[HSE06] cubic Nb₃Cr in Fm3̄m, No. 225, (110)-oriented surface, 6.7 Å film: calculated E_gap = 0.00 eV
[sX-LDA] AuCu3-type YTl₃ in Pm3̄m, No. 221, (111)-oriented surface, 8.1 Å film: calculated E_gap = 0.00 eV [lab value: bulk YTl3 (L1_2, Pm-3m): band gap = 0 eV (a metal, no gap)]
[PBEsol+D3] Na3Cu3P2S8 in P1: calculated E_gap = 1.98 eV
[HSE06] monoclinic Hf₂Nb₂C₃ in C2/m, No. 12, (001)-oriented surface, 16.0 Å film: calculated E_gap = 0.00 eV
[vdW-DF3-opt1] orthorhombic BaCu₂S₂ in Pnma, No. 62: calculated E_gap = 0.89 eV [lab value: band gap = 2.3 eV (α)]
[HSE06] PdCu4 in C2/m, (010) surface, 7.3 Å film: calculated E_gap = 0.00 eV
[HSE06] trigonal FrRb₂Br₃ in P3̄m1, No. 164, (101̄0)-oriented surface, 17.1 Å film: calculated E_gap = 3.93 eV
[r2SCAN] monoclinic Ti₄C₂O in C2/m, No. 12, (001)-oriented surface, 13.9 Å film: calculated E_gap = 0.00 eV
[r2SCAN+D3(BJ)] monoclinic C₃N₂H₄I in C2/m, No. 12, two-dimensional structure, 1 layer: calculated E_gap = 2.85 eV
[OFR2] monoclinic Sr₂SbSnP in P2₁/m, No. 11: calculated E_gap = 0.53 eV
[optPBE-vdW] monoclinic InGa₃Al₂N₆ in C2, No. 5, (100)-oriented surface, 14.4 Å film: calculated E_gap = 1.55 eV
[HSE06] hexagonal La₂PdNiSb₂ in P6̄m2, No. 187: calculated E_gap = 0.00 eV
[r2SCAN+rVV10] honeycomb layered Na₃SbCo₂O₆, (010)-oriented surface, 13.6 Å film: calculated E_gap = 1.06 eV
[PBEsol+DMFT] cubic Ti₃Zn₂O in P4₁32, No. 213: calculated E_gap = 0.00 eV
[MS0] PbClI in P3m1, sheet, 4 layers: calculated E_gap = 2.62 eV
[WC] tetragonal YPtAg₂ in I4/mmm, No. 139: calculated E_gap = 0.00 eV
[HSE06] AgIn2PSe2 in I-4m2, (100) surface, 8.4 Å film: calculated E_gap = 0.58 eV
[r2SCAN] Nb₂SC MAX phase, (112̄0)-oriented surface, 6.5 Å film: calculated E_gap = 0.00 eV [lab value: bulk Nb2SC (P63/mmc): band gap = 0 eV (a metal, no gap)]
[PBEsol+DMFT] MoO₂, (111)-oriented slab, about 8 Å thick, with Se for the outermost O: calculated E_gap = 0.00 eV
[HSE06] Ta4Te5Se in Pm: calculated E_gap = 0.00 eV
[r2SCAN] orthorhombic InGaPSb in Pmm2, No. 25, (100)-oriented surface, 10.5 Å film: calculated E_gap = 0.65 eV
[HSE06] tetragonal ZrPtIn₂ in P4/mmm, No. 123: calculated E_gap = 0.00 eV
[HSE06] cubic ZrRuCoGa in F4̄3m, No. 216, (110)-oriented surface, 4.3 Å film: calculated E_gap = 0.00 eV
[HISS] Sc5In2Al in I4/mmm: calculated E_gap = 0.00 eV